Computed values

- Sn<sub>16</sub>Co<sub>4</sub>Ba<sub>3</sub> [I4/mmm, No. 139]: DFT-r2SCAN total magnetic moment per atom 0.05 Bohr magnetons per atom
- ThCeCa<sub>2</sub>P<sub>4</sub> [P2/m, No. 10]: r2SCAN+rVV10 splitting of the top two valence bands 0.00 eV
- Pb2MgNpO8 [Cmmm]: DFT-r2SCAN cell volume per atom 13.6 Å^3/atom
- CrCa<sub>3</sub>N<sub>4</sub> [Pnma, No. 62]: DFT-r2SCAN splitting of the top two valence bands 0.00 eV
- Pt<sub>2</sub>NbTi [Cmmm, No. 65]: DFT-r2SCAN Ti spin moment magnitude (with SOC) 0.53 μB
- BaMo<sub>2</sub>P<sub>3</sub>O<sub>12</sub> [R-3c, No. 167]: r2SCAN+U per-atom electron population of the occupied Ba(5p) states 6.0, band center ε_5p − E<sub>F</sub> of occupied Ba states -12.54 eV, per-atom electron population of the occupied Mo(4d) states 3.8, band center ε_4d − E<sub>F</sub> of occupied Mo states -3.78 eV, per-atom electron population of the occupied P(3p) states 1.0, band center ε_3p − E<sub>F</sub> of occupied P states -6.97 eV
- Pd<sub>2</sub>Gd<sub>3</sub> [P2<sub>1</sub>/c, No. 14]: DFT-r2SCAN cell volume per atom 24.5 Å^3/atom
- Ru<sub>3</sub>Ta [Imm2, No. 44]: DFT-r2SCAN unscreened Drude ħω_p 5.87 eV, minimum Drude plasma frequency over polarization directions 4.40 eV, lowest bulk plasmon energy 10.88 eV, quasi-static Q<sub>LSPR</sub> (−ε<sub>1</sub>/ε<sub>2</sub>) at 633 nm 0.01, total solar absorptance of an opaque surface 32 %, fraction of daylight transmitted by a 10-nm-thick film 9 %
- TiAgZnIn [P4mm]: DFT-r2SCAN total magnetic moment per atom 0.00 Bohr magnetons per atom
- Zn<sub>3</sub>Au<sub>4</sub>Nb [P4/mmm, No. 123]: DFT-r2SCAN Au–Zn nearest-neighbor distance 2.73 Å, Nb–Au nearest-neighbor distance 2.89 Å
- Cs2PdCl4 [P4/mmm]: GW (G0W0@r2SCAN) theoretical band-gap energy 4.62 eV
- PbSF [Cmce, No. 64]: r2SCAN+rVV10 ΔE<sub>hull</sub> 38 meV/atom, E<sub>coh</sub> per atom 3.84 eV atom⁻¹, volumetric mass density 7.06 g/cc, formation energy E<sub>f</sub> calculated with spin–orbit coupling (SOC) -1.376 eV atom⁻¹
- NbZrN<sub>2</sub> [Pbcm, No. 57]: DFT-r2SCAN intensity reflection coefficient at 450 nm 41 %, intensity reflection coefficient at 550 nm 38 %, intensity reflection coefficient at 633 nm 34 %, intensity reflection coefficient at 650 nm 33 %
- Sn<sub>2</sub>RuTi<sub>6</sub> [P-62m, No. 189]: DFT-r2SCAN partial DOS of Ti 3d states at E<sub>F</sub> per eV and Ti atom 1.24, partial DOS of Ru 4d states at E<sub>F</sub> per eV and Ru atom 0.39, partial DOS of Sn 5s states at E<sub>F</sub> per eV and Sn atom 0.009, partial DOS of Sn 5p states at E<sub>F</sub> per eV and Sn atom 0.14
- SnAgYS<sub>3</sub> [Pnma, No. 62], Mössbauer hyperfine parameters of 119Sn: DFT-r2SCAN Sn isomer shift relative to CaSnO<sub>3</sub> or SnO<sub>2</sub> 2.95 mm/s, Sn Mössbauer ΔE<sub>Q</sub> 1.25 mm/s, EFG tensor eigenvalue V<sub>zz</sub> for Sn -14.8 ×10²¹ V/m², Sn-site field-gradient asymmetry parameter 0.36
- AgCo<sub>2</sub>Y<sub>2</sub> [Cmmm, No. 65]: DFT-r2SCAN (remark: metallic, and in good metals electrons carry most of the heat) B/G 2.59, speed of sound (longitudinal) 4.12 km/s, speed of sound (transverse waves) 2.08 km/s, Debye sound velocity v<sub>D</sub> 2.33 km/s, Debye temperature 256 K, glass limit of κ<sub>lat</sub> 0.62 W m⁻¹ K⁻¹
- Co<sub>7</sub>V [P-6m2, No. 187]: DFT-r2SCAN EFG tensor eigenvalue V<sub>zz</sub> for V -1.10 ×10²¹ V/m², V-site field-gradient asymmetry parameter 0.00, absolute value of the nuclear quadrupole coupling constant of vanadium 1.38 MHz, highest V NQR frequency 0.295 MHz
- HfNa<sub>2</sub>Te<sub>3</sub> [C2/m, No. 12]: r2SCAN+rVV10 hole effective mass m<sub>h</sub>* at 2° from [100] 0.24 mₑ, b-axis hole effective mass 0.51 mₑ, m<sub>h</sub> at 2° to the (001) plane normal 2.9 mₑ
- ScFeCsTe<sub>3</sub> [P2<sub>1</sub>/m, No. 11]: r2SCAN+rVV10 shifted to the HSE06 gap theoretical absorption onset energy minus bandgap 0.45 eV, photon energy at which the direct absorption coefficient reaches 10 μm⁻¹ 1.63 eV, 589 nm absorption coefficient due to k-conserving transitions 13 per μm, photovoltaic efficiency limit of a 0.5 μm film from direct optical transitions 20.6 %
- CaN<sub>3</sub>H<sub>13</sub>B<sub>2</sub> [P2<sub>1</sub>/c, No. 14]: r2SCAN+rVV10 average Bader charge of Ca 1.59 e, average Bader charge of B 1.93 e, average Bader charge of N -1.41 e, average Bader charge of H -0.09 e
- Mg6IrIn2 [P-62m]: DFT-r2SCAN compression modulus 54 GPa
- Ga<sub>2</sub>Fe<sub>2</sub>Sc<sub>2</sub>C [C2/m, No. 12]: DFT-r2SCAN per-atom electron population of the occupied Ga(4p) states 2.6, band center ε_4p − E<sub>F</sub> of occupied Ga states -2.72 eV, per-atom electron population of the occupied C(2p) states 3.5, band center ε_2p − E<sub>F</sub> of occupied C states -3.59 eV
- Zr3AlB4 [Pmmm]: DFT-r2SCAN C44 185 GPa, C55 172 GPa, C66 208 GPa
- NiHgO [Cmmm, No. 65]: DFT-r2SCAN total magnetic moment per atom 0.43 Bohr magnetons per atom
- Sn<sub>2</sub>BaAs<sub>2</sub> [R-3m, No. 166]: r2SCAN+rVV10 per-atom electron population of the occupied Ba(5p) states 6.0, band center ε_5p − E<sub>F</sub> of occupied Ba states -14.26 eV, per-atom electron population of the occupied Sn(5s) states 1.6, band center ε_5s − E<sub>F</sub> of occupied Sn states -7.00 eV, per-atom electron population of the occupied Sn(5p) states 2.2, per-atom electron population of the occupied As(4s) states 1.7
- UAu2Al [Pnma]: DFT-r2SCAN cell volume per atom 20.7 Å^3/atom
- LuNiGe3 [Cmmm]: DFT-r2SCAN unscreened Drude ħω_p 4.32 eV, minimum Drude plasma frequency over polarization directions 2.57 eV, lowest bulk plasmon energy 16.84 eV, total solar absorptance of an opaque surface 44 %, fraction of daylight transmitted by a 10-nm-thick film 21 %, width of the energy range where the principal components of Re ε differ in sign 0.00 eV
- Ga<sub>5</sub>Au<sub>2</sub>Sr [C2/m, No. 12]: DFT-r2SCAN average Bader charge of Sr 1.43 e, average Bader charge of Au -1.11 e, average Bader charge of Ga 0.16 e
- RhV<sub>15</sub> [Pm-3m, No. 221]: DFT-r2SCAN N(E<sub>F</sub>) 1.35 per eV per atom
- Y2Cu2O2TeSe [P4mm]: DFT-r2SCAN absolute value of the nuclear quadrupole coupling constant of oxygen 0.415 MHz, highest O NQR frequency 0.116 MHz, EFG tensor eigenvalue V<sub>zz</sub> for Te 15.2 ×10²¹ V/m², Te-site field-gradient asymmetry parameter 0.00, EFG tensor eigenvalue V<sub>zz</sub> for Se -0.54 ×10²¹ V/m², Se-site field-gradient asymmetry parameter 0.00
- Mn<sub>2</sub>CuCsI<sub>8</sub> [P-3, No. 147]: r2SCAN+U+rVV10 local magnetic moment on Cu -0.41 μB, local magnetic moment on Mn 4.42 μB
- GaAgCa [P-6m2, No. 187]: DFT-r2SCAN ρλ along the worst axis 12.9 ×10⁻¹⁶ Ω m²